Simulation summary

Q: What does GGA-PBEsol give for AlGaAsP (space group Cm, #8) (uniaxial ε_[100] = +3%, ε_⊥ = 0)?
A: The hole mass (harmonic mean over directions) is 0.216 m_e, the energy relative to the unstrained cell is 8.501 meV/atom and the uniaxial stress, positive in tension is 4.139 GPa.

Q: What does GGA-PBEsol give for GeSiN2O (space group P21) (+3% biaxial strain in the (100) plane, other dimensions held)?
A: The hole mass (harmonic mean over directions) is 3.709 m_e.

Q: What does DFT-LDA give for Cd4S2SeTe (space group Cm, #8) (remark: doubtful: the gap is so narrow that the bands may be inverted)?
A: The hole mass (harmonic mean over directions) is 0.136 m_e.

Task: estimate the SCAN result for chalcopyrite AlAgTe2.
Answer: hole mass (harmonic mean over directions) 0.289 m_e

Task: estimate the r2SCAN+D3(BJ) result for InGa3Se4 (space group Cm) (+1.6% biaxial strain in the (100) plane, other dimensions held).
Answer: hole mass (harmonic mean over directions) 0.261 m_e, energy relative to the unstrained cell 4.421 meV/atom and mean in-plane stress, positive in tension 1.761 GPa

Task: estimate the GGA-PBEsol result for ordered ZnS0.5Se0.5 (space group P-4m2, #115) ((001)-plane biaxial strain: +1.5%).
Answer: hole mass (harmonic mean over directions) 0.264 m_e

Q: What does r²SCAN give for SnPbSSe (space group Pm)?
A: The hole mass (harmonic mean over directions) is 0.345 m_e.

Task: estimate the WC result for ordered AlP0.75As0.25 (space group Amm2, #38).
Answer: hole mass (harmonic mean over directions) 0.303 m_e

Q: What does GGA-PBEsol give for Al2B2N3As (space group Pmm2, #25) (at 6 GPa)?
A: The hole mass (harmonic mean over directions) is 0.301 m_e.

Task: estimate the GLLB-SC result for cesium lithium bismuth bromide (Cs2LiBiBr6) (space group Fm-3m, #225) (+0.5% uniaxial strain parallel to [111]).
Answer: hole mass (harmonic mean over directions) 1.565 m_e

Task: estimate the r²SCAN result for K6Si2O7 (space group P21/c, #14) (remark: doubtful).
Answer: hole mass (harmonic mean over directions) 7.705 m_e

Task: estimate the DFT-LDA result for MoSeS (space group P-6m2, #187) ((0001)-plane biaxial strain: -0.75%).
Answer: hole mass (harmonic mean over directions) 0.898 m_e

Q: What does PBE+D3(BJ) give for β-ZrNI ((0001)-plane biaxial strain: -1.5%)?
A: The hole mass (harmonic mean over directions) is 0.538 m_e, the energy relative to the unstrained cell is 6.707 meV/atom and the mean in-plane stress, positive in tension is -3.520 GPa.

Q: What does GGA-PBE give for 8H-ZnS (space group P63mc)?
A: The hole mass (harmonic mean over directions) is 0.404 m_e.
In experiments on ZnS (phase not stated), the hole mass is 0.57 m_e (weighted average).

Q: What does GGA-PBE give for ordered W0.75Mo0.25O3 (space group Pmm2, #25) ((001)-plane biaxial strain: -3%) (remark: doubtful)?
A: The hole mass (harmonic mean over directions) is 1.518 m_e.

Task: estimate the GGA-PBEsol result for HgZn3Se2Te2 (space group Pmm2) (remark: doubtful: the gap is so narrow that the bands may be inverted).
Answer: hole mass (harmonic mean over directions) 0.083 m_e

Q: What does GGA-PBEsol give for CaCO3 (space group Pnma, #62) ((001)-plane biaxial strain: +0.8%) (remark: doubtful)?
A: The hole mass (harmonic mean over directions) is 2.613 m_e.

Task: estimate the r2SCAN+D3(BJ) result for HgCl (space group I4/mmm).
Answer: hole mass (harmonic mean over directions) 1.228 m_e

Q: What does r²SCAN give for YSc2Ga2N5 (space group Imm2) (+0.8% uniaxial strain along [001])?
A: The hole mass (harmonic mean over directions) is 0.451 m_e, the energy relative to the unstrained cell is 0.694 meV/atom and the uniaxial stress, positive in tension is 2.320 GPa.

Q: What does GGA-PBEsol give for GeCdZn2O4 (space group Pm, #6) (remark: doubtful)?
A: The hole mass (harmonic mean over directions) is 1.444 m_e.

Q: What does GGA-PBEsol give for lead tin titanium oxide (Pb3SnTi2O9) (space group P4mm, #99)?
A: The hole mass (harmonic mean over directions) is 0.574 m_e.

Task: estimate the PBE+D4 result for GaB2N2Sb (space group Cm, #8).
Answer: hole mass (harmonic mean over directions) 0.299 m_e

Task: estimate the WC result for sodium strontium bismuth oxide (NaSr3BiO6) (space group R-3c, #167) (remark: doubtful).
Answer: hole mass (harmonic mean over directions) 2.448 m_e

Task: estimate the GGA-PBE result for HfSiC2 (space group P3m1, #156) (+1% uniaxial strain parallel to [0001]).
Answer: hole mass (harmonic mean over directions) 0.680 m_e

Task: estimate the GGA-PBE result for Hf3Ge3N8 (space group Imm2, #44) (remark: doubtful).
Answer: hole mass (harmonic mean over directions) 0.835 m_e

Task: estimate the WC result for SnGeSiN4 (space group Cm).
Answer: hole mass (harmonic mean over directions) 0.656 m_e

Q: What does GGA-PBEsol give for indium gallium oxide (InGaO3) (space group Cm, #8) (+1% uniaxial strain parallel to [001]) (remark: doubtful)?
A: The hole mass (harmonic mean over directions) is 1.753 m_e.

Task: estimate the RPBE result for Zr2HfSiO8 (space group P2/m, #10) (lattice fixed to that of HfZr2TiO8) (remark: doubtful).
Answer: hole mass (harmonic mean over directions) 0.867 m_e

Q: What does rev-vdW-DF2 give for Sn3PtSe8 (space group C2/m) (-1% biaxial strain in the (001) plane)?
A: The hole mass (harmonic mean over directions) is 0.291 m_e, the energy relative to the unstrained cell is 1.294 meV/atom and the mean in-plane stress, positive in tension is -0.802 GPa.

Q: What does r²SCAN give for ZnMgGe2O6 (space group R3, #146)?
A: The hole mass (harmonic mean over directions) is 2.086 m_e.

Q: What does GGA-PBEsol give for cubic perovskite RbZnF3 (space group Pm-3m) (-1% biaxial strain in the (110) plane) (remark: doubtful)?
A: The hole mass (harmonic mean over directions) is 1.087 m_e.

Task: estimate the GGA-PBEsol result for lanthanum bismuth scandium oxide (LaBiSc2O6) (space group P3m1, #156).
Answer: hole mass (harmonic mean over directions) 1.584 m_e